Simulation summary

| Crystal | Space group | Functional | Result |
|---|---|---|---|
| ZnBeS₂ | I4̄2d, tetragonal | HSE06 | theoretical band gap 4.15 eV |
| K₂SnI₂Cl₂ | C2/m, monoclinic | r²SCAN+rVV10 | electron mass (along b) 0.25 m_e; electron mass (at 2° from c) 1.1 m_e; electron mass (at 2° from the normal to the bc plane) 5.8 m_e |
| MgCuIn | Pnma, orthorhombic | r²SCAN | reflectance (450 nm) 52 %; reflectance (550 nm) 59 %; reflectance (633 nm) 73 %; reflectance (650 nm) 75 % |
| Cs₂CdBrCl₃ | Immm, orthorhombic | r²SCAN | r2SCAN gap without the coupling 3.44 eV |
| Y₅PtSb₂ | Pnma, orthorhombic | r²SCAN+rVV10 | states at the Fermi level per eV per atom of its element (Y 4d) 0.57; states at the Fermi level per eV per atom of its element (Pt 5d) 0.089; states at the Fermi level per eV per atom of its element (Sb 5s) 0.007; states at the Fermi level per eV per atom of its element (Sb 5p) 0.070 |
| Ce₃IrI₃ | I4₁32, cubic | r²SCAN+rVV10 | states at the Fermi level 0.19 per eV per atom |
| CsKTl₂Cl₈ | I4̄, tetragonal | r²SCAN+rVV10 | hole mass (in the ab plane) 8.9 m_e; hole mass (along c) 26 m_e |
| ZrSnS₂ | R3̄m, rhombohedral | r²SCAN | theoretical band gap 0.00 eV |
| Cr₃FeIr₁₂ | P4/mmm, tetragonal | r²SCAN | formation energy -0.20 eV/atom |
| TlAsBr₄ | C2/c, monoclinic | r²SCAN+rVV10 | mean electron effective mass 0.48 m_e |
| Ag5(AsO4)Se | P4/nmm | r²SCAN | electrons per atom (filled shells, Ag 4d) 9.8; band centre from the valence band top (filled shells, Ag 4d) -3.16 eV; electrons per atom (filled shells, As 4s) 0.5; band centre from the valence band top (filled shells, As 4s) -9.60 eV; electrons per atom (filled shells, As 4p) 1.2; band centre from the valence band top (filled shells, As 4p) -6.14 eV |
| LaMnO₄ | I4₁/amd, tetragonal | r²SCAN+U | mean Bader charge (La) 2.25 e; mean Bader charge (Mn) 2.00 e; mean Bader charge (O) -1.06 e |
| BaPd₄Zn₈ | I4/mmm, tetragonal | r²SCAN | states at the Fermi level per eV per atom of its element (Ba 5d) 0.88; states at the Fermi level per eV per atom of its element (Pd 4d) 0.18; states at the Fermi level per eV per atom of its element (Zn 3d) 0.008 |
| Ti₄MnIr₅ | P4/mmm, tetragonal | r²SCAN | plasma frequency 4.57 eV; rms Fermi velocity 4.05 ×10⁵ m/s; resistivity times mean free path 9.95 ×10⁻¹⁶ Ω m²; lowest plasma frequency 2.06 eV; highest plasma frequency 5.40 eV; resistivity times mean free path along best axis 7.15 ×10⁻¹⁶ Ω m² |
| CsTiSe₃ | P1̄, triclinic | r²SCAN+rVV10 | volume 30.8 Å³/atom |
| PdIn₆Sb₂ | P6̄2m, hexagonal | r²SCAN+rVV10 | theoretical band gap 0.00 eV |